Computed values

According to hybrid DFT (HSE06), Ti4Co7Si6 in Im-3m has a DOS near EF (about ±0.4 eV) of 0.622 states/eV per atom.
At the DFT-PBEsol level, Cd substituting for Al in InAl2 in P-3m1 (1 in 18) shows a DOS near EF (about ±0.4 eV) of 0.408 states/eV per atom.
At the DFT-PBEsol level, the As_i^0 defect in As2C2MnTi3 in P3m1 (calculated in a cell of 32 atoms) shows a DOS near EF (about ±0.4 eV) of 0.505 states/eV per atom, a spin polarization P close to the Fermi level of -15.13 %, a net spin magnetization integrated over the cell of 4.788 Bohr magnetons and a highest spin magnetic moment among all atomic sites of 1.339 Bohr magnetons.
At the DFT (r2SCAN) level, a neutral Hf-on-Cu antisite (13-fold site) in Hf5Cu3 in P4/mmm (32-atom cell) shows a DOS near EF (about ±0.4 eV) of 0.779 states/eV per atom.
According to DFT (LDA), the C_i^0 defect in Hf4N3Si in P6_3/mmc (calculated in a cell of 48 atoms) has a DOS near EF (about ±0.4 eV) of 0.304 states/eV per atom.
At the DFT (r2SCAN) level, AgCo2Ni in P4/mmm shows a DOS near EF (about ±0.4 eV) of 0.934 states/eV per atom, a spin polarization P close to the Fermi level of -69.84 % and a highest spin magnetic moment among all atomic sites of 2.045 Bohr magnetons.
At the DFT-PBEsol level, Pd3Ta in P6_3/mmc shows a DOS near EF (about ±0.4 eV) of 0.458 states/eV per atom, a Hill-averaged shear modulus GH of 98.84 GPa, a VRH-averaged elastic modulus E of 260.3 GPa, a single-crystal elastic constant C11 of 408.1 GPa, a single-crystal elastic constant C12 of 167.2 GPa and a single-crystal elastic constant C13 of 144.7 GPa.
At the hybrid DFT (HSE06) level, a neutral Ar interstitial in Ba2Sr2Pd in P4/mmm (30-atom cell) shows a DOS near EF (about ±0.4 eV) of 0.701 states/eV per atom.
At the DFT (r2SCAN) level, the Ag_Mg defect in Mg2Pd2Sc in P-3m1 (substitution level 1/12) shows a DOS near EF (about ±0.4 eV) of 0.506 states/eV per atom.
According to vdW-DF2, the Sr_i^0 defect in LaPd4Sr3 in P4/mmm (calculated in a cell of 32 atoms) has a DOS near EF (about ±0.4 eV) of 0.431 states/eV per atom.
According to DFT (r2SCAN), Co2FeMn3Pt4 in Amm2 (remark: not the ground state) has a DOS near EF (about ±0.4 eV) of 0.587 states/eV per atom, a spin polarization P close to the Fermi level of -34.38 %, a highest spin magnetic moment among all atomic sites of 4.113 Bohr magnetons and an energy relative to the composition-weighted average of FeCo5Pt4 and FeMn5Pt4 in their Amm2 forms of -71.12 meV/atom.
According to vdW-DF-cx, CuGa2Ir2NiTi2 in P-4m2 has a DOS near EF (about ±0.4 eV) of 0.726 states/eV per atom.
According to DFT (LDA), marcasite-type N2Ru has a DOS near EF (about ±0.4 eV) of 0.544 states/eV per atom.
According to DFT (r2SCAN), the V_Zn^0 defect (site 2 of 2) in Pd2SrZn in C2/m (calculated in a cell of 36 atoms) has a DOS near EF (about ±0.4 eV) of 0.329 states/eV per atom.
At the hybrid DFT (HSE06) level, the V_Sn^0 defect in BaPd2SbSn in P4/nmm (calculated in a cell of 30 atoms) shows a DOS near EF (about ±0.4 eV) of 0.487 states/eV per atom.
According to DFT (r2SCAN), Ag3Br4Cl in Cm has a DOS near EF (about ±0.4 eV) of 0.413 states/eV per atom and an energy relative to the composition-weighted average of Ag3Cl5 and Ag3Br5 in their C2/m forms of 0.839 meV/atom.